DFT-r2SCAN gives Na₅TlS₄ in P2₁/m a heat of formation of -1.1 eV per atom.

r²SCAN+U gives La₅Ti₄O₁₅ in P2₁/c a C46 of 6.5 GPa.

DFT-r2SCAN gives SrMgAgGa₂ in Imm2 a bulk elastic modulus of 53 GPa.

DFT-r2SCAN predicts that CoRh4Pt5 in Pmmm has a shear modulus μ of 101 GPa, a Young modulus of 268 GPa, a Poisson's ratio ν of 0.32, a calculated density of 16.7 g/cc, a bulk modulus of 252 GPa and a universal anisotropy index (5G_V/GR + KV/KR − 6) of 0.60.

r²SCAN+rVV10 gives PtSc₇Br₁₂ in R3̄ a Nv at room temperature of 1.9e+20 cm^-3, a ΔE to next VB (same spin) of 0.24 eV and an energy offset to the valence-band maximum of the other spin channel of 0.32 eV.

r²SCAN shifted to the HSE06 gap gives La₂Pr₂O₄Se₃ in Amm2 a refractive index extrapolated to infinite wavelength of 2.60, an electronic dielectric constant of 6.77, a n at 589 nm of 3.11, a long-wavelength refractive-index anisotropy of 0.949, a birefringence Δn at 589 nm of 1.941 and a direct absorption edge (α = 1 μm⁻¹) of 2.36 eV.

DFT-r2SCAN predicts that Sr2Ag4Sn3Ge in P-4m2 has a 400–700 nm absorption cross section per volume of a sphere in water in the small-particle limit of 28 μm²/μm³ and a 700–1350 nm absorption cross section per volume of a sphere in water in the small-particle limit of 5.0 μm²/μm³.

DFT-r2SCAN predicts that PdPt2Cu9 in P4/mmm has a CIE 1976 lightness of 83, a color coordinate a* of 2, a colour coordinate b* of 5 and a chroma in the CIE L*a*b* colour space of 5.

DFT-r2SCAN gives ThGeN in P21/m a plasma frequency of 3.54 eV, a Fermi velocity vF (rms) of 5.24 ×10⁵ m/s, a ρλ of 23.2 ×10⁻¹⁶ Ω m², a lowest Drude plasma frequency of 1.90 eV, a maximum plasma frequency of 4.90 eV and a resistivity × MFP along the best axis of 12.6 ×10⁻¹⁶ Ω m².

r²SCAN with spin–orbit coupling gives C₂₀H₂₆N₄ in P1̄ a valence-band spin splitting of 0.00 meV, a k-linear spin-splitting coefficient of the valence band of 0.00 eV Å, a conduction band spin-splitting energy of 0.00 meV and a conduction-band spin-splitting coefficient α of 0.00 eV Å.

DFT-r2SCAN gives FeCoRuAl in F-43m a CIE 1976 lightness of 82, a color coordinate a* of -4, a colour coordinate b* of 2 and a chroma in the CIE L*a*b* colour space of 5.

DFT-r2SCAN predicts that Mg2NiSn in P63/mmc has an absolute value of eQV_zz/h at the nickel nucleus of 8.35 MHz, a position of the highest-frequency peak in the nickel NQR spectrum of 4.17 MHz, an EFG Vzz (Sn) of 24.7 ×10²¹ V/m² and a (Vxx − Vyy)/Vzz at the Sn site of 0.00.

r²SCAN+rVV10 gives MgCdMnTe₃ in P3m1 a ΔE to next VB (same spin) of 0.03 eV.

r²SCAN+rVV10 shifted to the HSE06 gap predicts that InP5 in Pmc21 has a calculated onset–gap separation (E_onset − E_gap) of 0.29 eV, a direct absorption edge (α = 10 μm⁻¹) of 1.36 eV, a direct absorption coefficient at 589 nm of 37 per μm and an ideal solar cell efficiency for a 0.5 μm thick absorber with direct absorption only of 22.5 %.

r²SCAN+rVV10 predicts that Ba₄AsSe₃ in I4/mmm has a number of electrons in occupied 5p states per Ba atom of 6.0, a centroid of the occupied Ba 5p PDOS (EF = 0) of -12.41 eV, a number of electrons in occupied 4s states per As atom of 1.8, a centroid of the occupied As 4s PDOS (EF = 0) of -8.85 eV, a number of electrons in occupied 4p states per As atom of 4.5 and a centroid of the occupied As 4p PDOS (EF = 0) of -0.61 eV.

DFT-r2SCAN gives Ga₂SeS₂ in Cc a DOS-weighted average of E − E_VBM over occupied S 3p states of -2.55 eV.